Compound	Space group	Functional	Result
NpHBr2	P6_3/mmc	r²SCAN+rVV10	normalized first moment of the occupied Br 4p projected density of states about the VBM -3.62 eV
Ba5Ge2Bi	I4/mcm	DFT-r2SCAN	normalized first moment of the occupied Bi 6s projected density of states about the VBM -10.41 eV; normalized first moment of the occupied Bi 6p projected density of states about the VBM -1.96 eV
Rb2MnPu2Se6	C2/m	r²SCAN+rVV10	normalized first moment of the occupied Pu 5f projected density of states about the VBM -1.43 eV; per-atom electron population of the occupied Se(4p) states 4.6; normalized first moment of the occupied Se 4p projected density of states about the VBM -2.14 eV
Tl2NiI2Cl2	Fmmm	r²SCAN+U+rVV10	normalized first moment of the occupied I 5p projected density of states about the VBM -1.53 eV; per-atom electron population of the occupied Cl(3p) states 5.5; normalized first moment of the occupied Cl 3p projected density of states about the VBM -3.14 eV
Cs8Au3Cl4	C2/m	r²SCAN+rVV10	normalized first moment of the occupied Cs 5p projected density of states about the VBM -10.48 eV; normalized first moment of the occupied Au 5d projected density of states about the VBM -4.28 eV; normalized first moment of the occupied Cl 3p projected density of states about the VBM -4.84 eV